Computed values

crystal & symmetry & system & theory & remark & isotropic ⁷³Ge hyperfine coupling a [MHz] & axial ⁷³Ge hyperfine coupling b (A∥ = a + 2b) [MHz] \\
\hline
zinc-blende SiGe & F$\bar{4}$3m, #216 & Mn$_\text{i}$ center, an ordered alloy, charge +1, spin 2, about C3v symmetry, nucleus: Ge with 4 Si at 2.39 to 2.47 Å and 1 Mn at 2.83 Å, 2.83 Å from the atom with the most spin, mean of 3 alike & HSE06 hybrid DFT & the isotropic part lacks core polarization & -1.82 & 0.24 \\
diamond-cubic germanium & Fd$\bar{3}$m, #227 & Va$_\text{Ge}$-In$_\text{Ge}$, at the measured lattice, charge 0, spin 1/2, about C2h symmetry, nucleus: Ge with 3 Ge at 2.45 to 2.49 Å and 1 In at 2.90 Å, 3.8 Å from the atom with the most spin, mean of 4 alike & DD-PBE0 on HSE06 geometries & probably depends on the cell's size; sensitive to the k-mesh; rough, as it's sensitive to the k-mesh; the isotropic part lacks core polarization & -3.77 & -0.85 \\
alpha-quartz GeO2 & P3121 & F on O's site next to F on O's site, charge +1, spin 1/2, about C1 symmetry, nucleus: Ge with 3 O at 1.73 to 2.08 Å, part of the defect and with the most spin & PBEsol on HSE06 geometries & this charge is never the stable one; the isotropic part lacks core polarization & -897 & -14.1 \\